Crystal; Space group; System; Functional; Result
CoFe₅B₆; Amm2, no. 38; +3.6% biaxial strain parallel to (100), zero out-of-plane strain; DFT (PBE); "mean NN distance 1.995 angstrom; shortest Fe–neighbor distance in the first coordination shell 2.168 angstrom; d_max from Fe to its first coordination shell 2.235 angstrom"
MoW₂O₉; Cmmm, no. 65; [001] axis strained by +1.5%, remaining dimensions unchanged; DFT (PBEsol); "mean NN distance 1.908 angstrom; shortest O–neighbor distance in the first coordination shell 1.897 angstrom; d_max from O to its first coordination shell 1.930 angstrom"
Mo₃WS₃Te₅; Pm, no. 6; +1.6% biaxial strain parallel to (001), zero out-of-plane strain; rev-vdW-DF2; "mean NN distance 2.553 angstrom; shortest Mo–neighbor distance in the first coordination shell 2.430 angstrom; d_max from Mo to its first coordination shell 2.757 angstrom"
Au₃Ni₅; I4/mmm, no. 139; -3% biaxial strain parallel to (110), zero out-of-plane strain; DFT (PBE); "mean NN distance 2.575 angstrom; shortest Ni–neighbor distance in the first coordination shell 2.575 angstrom; d_max from Ni to its first coordination shell 2.694 angstrom"
TiZrS₂Se₂; -; ultrathin sheet, εyy = +2%, other strain components zero, y in-plane and ⊥ shortest lattice vector; DFT (PBEsol); "mean NN distance 2.493 angstrom; vertical height h between the lowest and highest atoms 3.131 angstrom; shortest Se–neighbor distance in the first coordination shell 2.558 angstrom; d_max from Se to its first coordination shell 2.677 angstrom"
L10 NiPd; P4/mmm; +3.6% shear strain between [100] and [001]; DFT (PBE); "mean NN distance 2.598 angstrom; shortest Pd–neighbor distance in the first coordination shell 2.598 angstrom; d_max from Pd to its first coordination shell 2.709 angstrom"
Sn₂ZrHfTe₈; -; ultrathin sheet, -1.5% in-plane biaxial strain; DFT (r2SCAN); "mean NN distance 2.892 angstrom; vertical height h between the lowest and highest atoms 3.664 angstrom; shortest Hf–neighbor distance in the first coordination shell 2.849 angstrom; d_max from Hf to its first coordination shell 2.924 angstrom"
SnHfS₄; P2/m, no. 10; +3% biaxial strain parallel to (100), zero out-of-plane strain; PBE+D3(BJ); "mean NN distance 2.576 angstrom; shortest S–neighbor distance in the first coordination shell 2.562 angstrom; d_max from S to its first coordination shell 2.656 angstrom"
B2NAs; Cmm2; on the lattice of B2NP; PBE+D3(BJ); "mean NN distance 1.544 angstrom; average As-site bond length (3 nearest neighbors) 1.841 angstrom"
V₂NbTaO₁₀; Pm, no. 6; under +3.38% shear between [010] and [100]; DFT (PBE); "mean NN distance 1.772 angstrom; shortest V–neighbor distance in the first coordination shell 1.596 angstrom; d_max from V to its first coordination shell 1.758 angstrom"
ordered In₀.₂₅Ga₀.₇₅S; P3m1, no. 156; +2% biaxial strain parallel to (0001), zero out-of-plane strain; r2SCAN+D3(BJ); "mean NN distance 2.399 angstrom; shortest Ga–neighbor distance in the first coordination shell 2.368 angstrom; d_max from Ga to its first coordination shell 2.620 angstrom"
SrO2; I4/mmm; on the lattice of BaO2; DFT (PBEsol); "mean NN distance 1.874 angstrom; average Sr-site bond length (10 nearest neighbors) 2.742 angstrom"
Pt3Cd3Ga2; Pmm2; on the lattice of Pt3Zn3Ga2; DFT (PBE); "mean NN distance 2.663 angstrom; average Cd-site bond length (12 nearest neighbors) 2.787 angstrom"
Zr4C3N; Pm-3m; on the lattice of Ti4C3N; DFT (PBEsol); "mean NN distance 2.134 angstrom; average Zr-site bond length (6 nearest neighbors) 2.134 angstrom"
CoNiB2; Pmn21; -1.5% uniaxial strain along [100], other dimensions held; DFT (PBE); "mean NN distance 1.947 angstrom; shortest Co–neighbor distance in the first coordination shell 2.085 angstrom; d_max from Co to its first coordination shell 2.128 angstrom"
ThPt2Si2; P4/nmm; -3% biaxial strain in the (001) plane, other dimensions held; DFT (r2SCAN); "mean NN distance 2.557 angstrom; shortest Th–neighbor distance in the first coordination shell 3.149 angstrom; d_max from Th to its first coordination shell 3.761 angstrom"
Hg6SSe5; P3m1; on the lattice of Cd6SSe5; DFT (PBE); "mean NN distance 2.648 angstrom; average Hg-site bond length (4 nearest neighbors) 2.660 angstrom"
Al₂GaIn₂P₅; Cm, no. 8; -3% biaxial strain parallel to (001), zero out-of-plane strain; DFT (PBE); "mean NN distance 2.372 angstrom; shortest Al–neighbor distance in the first coordination shell 2.326 angstrom; d_max from Al to its first coordination shell 2.364 angstrom"
TiAl₂SrO₆; P4/mmm, no. 123; lattice fixed to that of SrAl₂ZrO₆; DFT (PBEsol); "mean NN distance 1.976 angstrom; average Ti-site bond length (12 nearest neighbors) 2.489 angstrom"
NbTa₅N₆; Cm, no. 8; [010] axis strained by -3%, remaining dimensions unchanged; DFT (PBE); "mean NN distance 2.080 angstrom; shortest N–neighbor distance in the first coordination shell 2.047 angstrom; d_max from N to its first coordination shell 2.158 angstrom"
NbZrHfN₃; Imm2, no. 44; +2.25% biaxial strain parallel to (100), zero out-of-plane strain; DFT (PBE); "mean NN distance 2.267 angstrom; shortest Zr–neighbor distance in the first coordination shell 2.292 angstrom; d_max from Zr to its first coordination shell 2.345 angstrom"
ordered Sc₀.₈In₀.₂N; R3̄m, no. 166; +2.4% biaxial strain parallel to (0001), zero out-of-plane strain; DFT (PBE); "mean NN distance 2.304 angstrom; shortest In–neighbor distance in the first coordination shell 2.364 angstrom; d_max from In to its first coordination shell 2.364 angstrom"
Ga2Al4NAs5; P3m1; on the lattice of Ga2Al4NP5; DFT (PBEsol); "mean NN distance 2.245 angstrom; average As-site bond length (4 nearest neighbors) 2.346 angstrom"
Hf₃CN₂; C2/m, no. 12; -3% biaxial strain parallel to (001), zero out-of-plane strain; DFT (r2SCAN); "mean NN distance 2.201 angstrom; shortest Hf–neighbor distance in the first coordination shell 2.192 angstrom; d_max from Hf to its first coordination shell 2.291 angstrom"
Ta₂O₅; Pmmn, no. 59; +1% biaxial strain parallel to (100), zero out-of-plane strain; DFT (PBEsol); "mean NN distance 1.919 angstrom; shortest O–neighbor distance in the first coordination shell 1.881 angstrom; d_max from O to its first coordination shell 2.216 angstrom"
Co₈Nb₂TaTi; R3m, no. 160; +3% biaxial strain parallel to (0001), zero out-of-plane strain; DFT (r2SCAN); "mean NN distance 2.490 angstrom; shortest Nb–neighbor distance in the first coordination shell 2.693 angstrom; d_max from Nb to its first coordination shell 3.013 angstrom"
TaSbO₅; P2/m, no. 10; +2.4% biaxial strain parallel to (001), zero out-of-plane strain; DFT (PBE); "mean NN distance 1.974 angstrom; shortest O–neighbor distance in the first coordination shell 1.921 angstrom; d_max from O to its first coordination shell 2.257 angstrom"
Ru₃Se₄; -; ultrathin sheet, lattice fixed to that of Mo₃Se₄; DFT (PBEsol); "mean NN distance 2.435 angstrom; vertical height h between the lowest and highest atoms 10.89 angstrom; average Ru-site bond length (first coordination sphere) 2.781 angstrom"
Sn₂Au₃Ni₃; R3̄m, no. 166; +1.5% biaxial strain parallel to (112̄0), zero out-of-plane strain; DFT (PBEsol); "mean NN distance 2.600 angstrom; shortest Sn–neighbor distance in the first coordination shell 2.510 angstrom; d_max from Sn to its first coordination shell 2.922 angstrom"
AlW₂N₃; C2/m, no. 12; lattice fixed to that of W₂VN₃; DFT (PBEsol); "mean NN distance 2.045 angstrom; average Al-site bond length (6 nearest neighbors) 2.009 angstrom"
Ag₆AuPd; P4/mmm, no. 123; -2.4% biaxial strain parallel to (001), zero out-of-plane strain; DFT (r2SCAN); "mean NN distance 2.817 angstrom; shortest Pd–neighbor distance in the first coordination shell 2.817 angstrom; d_max from Pd to its first coordination shell 2.828 angstrom"
LuScSi2O7; C2; -2.25% uniaxial strain along [100], other dimensions held; DFT (PBE); "mean NN distance 1.726 angstrom; shortest Lu–neighbor distance in the first coordination shell 2.162 angstrom; d_max from Lu to its first coordination shell 2.283 angstrom"